Q: What does r²SCAN give for cubic Al4Co25 (space group I-43m)?
A: The density is 8.10 g/cm³, the energy above competing phases is 79 meV/atom, the cohesive energy is 4.64 eV/atom and the states at Fermi level is 0.94 per eV per atom.

Task: estimate the r2SCAN+rVV10 result for tetragonal CaSn4Te5 (space group I4/mmm).
Answer: density 6.00 g/cm³, energy above competing phases 10 meV/atom and cohesive energy 3.46 eV/atom

Q: What does r²SCAN give for tetragonal Ba4Cr3O10 (space group I4/mmm)?
A: The density is 6.42 g/cm³, the energy above competing phases is 98 meV/atom and the cohesive energy is 5.40 eV/atom.

Task: estimate the r²SCAN result for MAX-phase CGaNb2.
Answer: density 7.69 g/cm³, energy above competing phases -16 meV/atom, cohesive energy 6.43 eV/atom and states at Fermi level 0.43 per eV per atom
Measurements on it find a density of 7.73 g/cm³ (theoretical density from lattice parameters).

Q: What does r²SCAN give for rock-salt ThN (space group Fm-3m)?
A: The density is 11.83 g/cm³, the energy above competing phases is -94 meV/atom, the cohesive energy is 7.09 eV/atom and the states at Fermi level is 0.51 per eV per atom.
In the lab, ThN (Fm-3m) shows a density of 11.9 g/cm³ and a cohesive energy of 1426 kJ/mol, or 7.39 eV per atom (heats of formation).

Q: What does r²SCAN give for orthorhombic AgAl3As2Se2 (space group Fmm2)?
A: The density is 4.36 g/cm³ and the cohesive energy is 3.67 eV/atom.

Q: What does r²SCAN give for cubic Al2CuS4 (space group Fd-3m)?
A: The density is 3.36 g/cm³, the energy above competing phases is 47 meV/atom, the cohesive energy is 4.23 eV/atom and the states at Fermi level is 0.53 per eV per atom.

Q: What does r2SCAN+rVV10 give for Pb3AsI3 (space group P21/m)?
A: The density is 6.91 g/cm³, the energy above competing phases is 3 meV/atom and the cohesive energy is 2.91 eV/atom.